First-principles data

- [Co(H₂O)₆]²⁺ + C₂H₃O₂⁻ = [Co(C₂H₃O₂)(H₂O)₅]⁺ + H₂O (aqueous), ligand, in any protonation state: acetate: LC-ωPBE-D3(BJ)/SMD//B3LYP-D4 with no outer waters (remark: the same calculation in ωB97M-V/SMD missed its lab check; the method's mean absolute error on like measurements is 8.8 log units) base-10 logarithm of the binding constant K at 25 °C 7.3
- amorphous InGaZnO4 (cooled at 270 K/ps), H atom (of a hydroxyl; nearest O at 0.982 and 1.71 Å; its O has Ga at 1.85 Å (which has 4 O), Ga at 1.99 Å (5 O)) at interstitial H (charge +1; as a hydroxyl; nearest metals Ga at 2.3 Å, Zn at 2.5 Å, Zn at 2.6 Å, Ga at 2.6 Å and Zn at 2.8 Å): HSE06 on r2SCAN geometries (remark: such values missed their lab check, which had only other elements; a learned potential made the glass; includes a lasting rearrangement of the glass) nuclear quadrupole coupling constant C_Q of ²H 0.234 MHz, η (EFG) 0.12